formula  space group  system  method  remark  result  experimental value
trigonal Ba1 Bi2 Mg2  P-3m1  uniaxially strained by +2.4% along [0001]  PET-OMat-S (machine-learned potential)  -  lowest zone-center optical phonon frequency (negative if imaginary) 46.25 1/cm  -
fcc aluminum  -  -  DFT-PBEsol  -  DOS within ~0.2 eV of E_F 0.384 states/eV per atom; mean Fermi speed 14.91 10⁵ m/s; Voigt–Reuss–Hill shear modulus 35.39 GPa; VRH Young's modulus 92.96 GPa; C11 122.6 GPa; C12 63.06 GPa  shear modulus = 25 GPa (fcc, 298 K), Young's modulus = 72 GPa (fcc, 293 K), C11 = 108 GPa (fcc, single crystal, 298 K), C12 = 61 GPa (fcc, single crystal, 298 K)
orthorhombic Pd1 Pt1 Sn8  C222  [100] axis strained by +3%, remaining dimensions unchanged  DFT-PBE  doubtful  DOS within ~0.2 eV of E_F 0.441 states/eV per atom  -
hexagonal Co1 Ge2 Ir1 Mn2  P-6m2  biaxially strained by +1% in the (0001) plane  DFT-PBEsol  -  cell volume per atom 13.0 A^3/atom  -
tetragonal C3 Ta1 Ti1 W1  I4mm  -  DFT-PBE  -  ρ × λ parallel to the c axis 23.46 10⁻¹⁶ Ω m²  -
hexagonal Pb6 S5 Se1  P-6m2  -  DFT-PBEsol  -  direction-averaged hole mass m_h (harmonic mean) 0.262 m0  -
monoclinic In1 O3 Sc1  Cm  -  DFT-PBEsol  -  B_0 144 GPa  -
orthorhombic In1 Se4 V1  Pmn2₁  biaxially strained by +1.6% in the (001) plane  PBE+D3(BJ)  -  cell volume per atom 22.4 A^3/atom  -
monoclinic Co2 Ir1 Rh1  Cm  uniaxially strained by -1% along [010]  DFT-PBEsol  -  unit-cell edge length a 8.588 Å; b-axis length 2.596 Å; c lattice constant 4.413 Å; crystal density 14.18 g/cm^3; mean nearest-neighbour distance 2.522 Å; shortest Rh–neighbor distance in the first coordination shell 2.527 Å  -
aluminum monoselenide  -  nanosheet, -0.75% uniaxial strain along the shortest lattice vector  PBEsol+D3(BJ)  -  electron affinity 3.52 eV  -
Hf2ZrTi2N5  Imm2  -  PW91  -  DOS within ~0.2 eV of E_F 0.392 states/eV per atom  -
H2FeO2  -  sheet  DFT-r2SCAN  -  electron affinity 1.07 eV  -
hexagonal B1 N2 Sc1  P-6m2  -  DFT-r2SCAN  -  DOS within ~0.2 eV of E_F 0.365 states/eV per atom; mean Fermi speed 1.856 10⁵ m/s  -
orthorhombic Al5 As2 P2 Sb1  Imm2  -  DFT-PBEsol  -  polycrystalline shear wave velocity 3.381 km s⁻¹; Debye characteristic temperature from elastic data 393.9 K  -
hexagonal Bi2 Co1 Li6  P-62m  -  DFT (LDA)  -  net magnetization 0.11 Bohr magnetons per atom  -
tetragonal mercury(I) bromide  I4/mmm  -  rev-vdW-DF2  without LO-TO splitting  top zone-centre optical mode 199 1/cm  highest zone-centre phonon = 221 cm⁻¹ (tetragonal, single crystal, 300 K, A1g mode, Raman scattering)